Calculated properties

compound  space group  system  functional  remark  result
Mo replacing Ni at a (110) twin boundary in NiSi (MnP-type)  -  2.94 solute atoms per nm²  r2SCAN  -  nearest-neighbor Mo-Si distance (shortest) 2.40 Å; nearest-neighbor Mo-Ni distance (shortest) 2.57 Å; Bader-analysis charge state of the molybdenum solute (negative = electrons gained) 0.24 e; normal expansion relative to the clean grain boundary 0.15 Å
Mo in place of Ti at the (011) twin boundary in C54-phase TiSi2  -  0.88 solute atoms per nm², with a the shortest axis and c the longest  r2SCAN  the solute's site lies off the boundary plane  nearest-neighbor Mo-Si distance (shortest) 2.49 Å; Bader-analysis charge state of the molybdenum solute (negative = electrons gained) 0.21 e; normal expansion relative to the clean grain boundary -0.01 Å
molybdenum disilicide  I4/mmm  C11b structure, in tension along [101], other stresses relaxed  r2SCAN  past the first instability in r2SCAN  shortest Mo–Si bond length at peak stress among bonds present in the unstrained crystal 2.58 Å; largest separation of initially neighbouring molybdenum and silicon atoms at the highest stress reached 3.05 Å; shortest Si–Si bond length at peak stress among bonds present in the unstrained crystal 2.64 Å; longest Si–Si bond length at peak stress (bonds as defined in the unstrained crystal) 2.95 Å